Calculated properties

Formula	Space group	Method	Remark	Result
Na3LiH12Si8O24	P1	r2SCAN+D3(BJ)	-	mean electronic dielectric constant ε∞ 2.303; long-wavelength index of refraction (isotropic average) 1.518
BaSnO₂ (barium tin oxide)	Pmmn	DFT-PBEsol	-	mean electronic dielectric constant ε∞ 4.965; long-wavelength index of refraction (isotropic average) 2.228
NaLi₂Au₃C₆ (sodium lithium gold carbide)	R32	DFT-PBEsol	-	mean electronic dielectric constant ε∞ 5.431; long-wavelength index of refraction (isotropic average) 2.330
HfO₆SiZn₂	R3	AK13	-	mean electronic dielectric constant ε∞ 3.940; long-wavelength index of refraction (isotropic average) 1.985; double refraction (ne − no) -0.031
H₂IRbSe	Pmma	DFT-PBEsol	-	mean electronic dielectric constant ε∞ 3.101; long-wavelength index of refraction (isotropic average) 1.761
Be₄FeSi (beryllium iron silicide)	F-43m	DFT-PBEsol	doubtful	mean electronic dielectric constant ε∞ 25.46; long-wavelength index of refraction (isotropic average) 5.046
Sr2TeS	P4/mmm	DFT-PBEsol	-	mean electronic dielectric constant ε∞ 5.613; long-wavelength index of refraction (isotropic average) 2.369
AsRh₄Sb₃Zr₄	P-43m	GAM	doubtful	mean electronic dielectric constant ε∞ 17.41; long-wavelength index of refraction (isotropic average) 4.173
Ag₂AlGaTe₄ (silver aluminum gallium telluride)	I-4	DFT-PBEsol	doubtful	mean electronic dielectric constant ε∞ 10.87; long-wavelength index of refraction (isotropic average) 3.296
Mg₂PdO₄ (magnesium palladium oxide)	Cmmm	DFT-PBEsol	-	mean electronic dielectric constant ε∞ 4.853; long-wavelength index of refraction (isotropic average) 2.203
CsLiCdO₂ (cesium lithium cadmium oxide)	C2/m	DFT-PBEsol	-	mean electronic dielectric constant ε∞ 4.193; long-wavelength index of refraction (isotropic average) 2.048
SrY2O4	Fd-3m	DFT-PBEsol	-	mean electronic dielectric constant ε∞ 3.799; long-wavelength index of refraction (isotropic average) 1.949; double refraction (ne − no) 0.000
H2Al2TeSeO10	C2	DFT-PBEsol	-	mean electronic dielectric constant ε∞ 3.377; long-wavelength index of refraction (isotropic average) 1.837
KMgSbBr4Cl2	C2	DFT-PBEsol	-	mean electronic dielectric constant ε∞ 3.548; long-wavelength index of refraction (isotropic average) 1.884
AsCaSe₃	P1	DFT-PBEsol	doubtful	mean electronic dielectric constant ε∞ 11.34; long-wavelength index of refraction (isotropic average) 3.368
BaCuBiSe₃ (barium copper bismuth selenide)	P2₁/m	N12	doubtful	mean electronic dielectric constant ε∞ 9.479; long-wavelength index of refraction (isotropic average) 3.079
Ga₂AlP₃ (gallium aluminum phosphide)	I-4m2	DFT-PBEsol	-	mean electronic dielectric constant ε∞ 9.828; long-wavelength index of refraction (isotropic average) 3.135
CaPdO₃ (calcium palladium oxide)	P6₃22	EV93	-	mean electronic dielectric constant ε∞ 5.069; long-wavelength index of refraction (isotropic average) 2.252
LaLu7Si8O28	P1	DFT-PBEsol	-	mean electronic dielectric constant ε∞ 3.562; long-wavelength index of refraction (isotropic average) 1.887
SrPbScBiO6	R3	DFT-PBEsol	-	mean electronic dielectric constant ε∞ 5.869; long-wavelength index of refraction (isotropic average) 2.422
Cs3AgO	P63/mmc	DFT-PBEsol	-	mean electronic dielectric constant ε∞ 5.446; long-wavelength index of refraction (isotropic average) 2.334
AsBaO₈PSe	Cm	DFT-PBEsol	-	mean electronic dielectric constant ε∞ 4.018; long-wavelength index of refraction (isotropic average) 2.004
Ca₂GeO₄	Fddd	DFT-r2SCAN	-	mean electronic dielectric constant ε∞ 3.111; long-wavelength index of refraction (isotropic average) 1.764
C₂SiTi	R3m	DFT-PBEsol	doubtful	mean electronic dielectric constant ε∞ 14.20; long-wavelength index of refraction (isotropic average) 3.769
NaAgC₂ (sodium silver carbide)	P4/mmm	PBEsol+D3(BJ)	-	mean electronic dielectric constant ε∞ 3.928; long-wavelength index of refraction (isotropic average) 1.982
BaCaO₆ScTa	F-43m	DFT-PBEsol	-	mean electronic dielectric constant ε∞ 4.915; long-wavelength index of refraction (isotropic average) 2.217; double refraction (ne − no) 0.000
Cs₄TlCl₅ (cesium thallium chloride)	I4	N12	-	mean electronic dielectric constant ε∞ 2.516; long-wavelength index of refraction (isotropic average) 1.586; double refraction (ne − no) -0.005
Mg₃CdSn₂O₈ (magnesium cadmium tin oxide)	Pm	r2SCAN+D3(BJ)-ATM	-	mean electronic dielectric constant ε∞ 3.627; long-wavelength index of refraction (isotropic average) 1.904
CN₄Na₄Si	C2/m	DFT-PBEsol	doubtful	mean electronic dielectric constant ε∞ 3.462; long-wavelength index of refraction (isotropic average) 1.861
Zn₂HgS₃ (zinc mercury sulfide)	Cmc2₁	DFT-PBEsol	doubtful	mean electronic dielectric constant ε∞ 7.127; long-wavelength index of refraction (isotropic average) 2.670
K₃InBr₄ (potassium indium bromide)	I4/mmm	DFT-PBEsol	-	mean electronic dielectric constant ε∞ 3.579; long-wavelength index of refraction (isotropic average) 1.892
AgCl₄F₂FrSn	C2	DFT-PBEsol	-	mean electronic dielectric constant ε∞ 2.708; long-wavelength index of refraction (isotropic average) 1.646